Calculated properties

CuNiF₇ (P1̄), compare: mixture by LDA against the same mixture relaxed again → E(compound) − E(competing-phase mixture) in DFT-LDA 11 meV/atom